Task: estimate the r2SCAN-L result for the (110) surface of TiTaIr₂ in P4/mmm, no. 123 (d_slab = 10.2 Å).
Answer: vacuum work function 4.4 eV

Q: What does r2SCAN+rVV10 give for the (001) surface of Ca₃RhSn₃ in C2/m, no. 12 (d_slab = 14.2 Å)?
A: The vacuum work function is 3.7 eV.

Task: estimate the r2SCAN+SOC result for the (001) surface of TiGaAl in I41/amd (12.0 Å film).
Answer: vacuum work function 4.2 eV

Q: What does r2SCAN give for the (112̄0) surface of RuCo₃Cu in R3m, no. 160 (d_slab = 5.1 Å)?
A: The vacuum work function is 4.4 eV.

Task: estimate the LDA result for the (110) surface of CsUAuSe₃ in Cmcm, no. 63 (d_slab = 8.0 Å).
Answer: vacuum work function 4.0 eV

Q: What does r2SCAN+SOC give for the (001) surface of ZrGe3 in Cmcm (9.6 Å film)?
A: The vacuum work function is 4.3 eV.

Task: estimate the HISS result for the (110) surface of Ag7In3 in C2/m (8.1 Å film).
Answer: vacuum work function 4.2 eV

Task: estimate the rVV10 result for a free-standing 2D crystal of 1T-cobalt diselenide (3 ML).
Answer: vacuum work function 5.6 eV

Q: What does r2SCAN give for the (100) surface of HfPdCuSi₂ in I4̄m2, no. 119 (d_slab = 5.6 Å)?
A: The vacuum work function is 4.7 eV.

Task: estimate the MGGAC result for the (112̄0) surface of Ta₂BP in P6₃/mmc, no. 194 (d_slab = 8.3 Å).
Answer: vacuum work function 4.3 eV

Q: What does r2SCAN give for a sheet of TaW2S3Se3 in Cm (2 layers) (remark: doubtful)?
A: The vacuum work function is 5.3 eV.

Task: estimate the PBEsol result for the (110) surface of BaCaZnIn in F4̄3m, no. 216 (d_slab = 5.5 Å).
Answer: vacuum work function 2.6 eV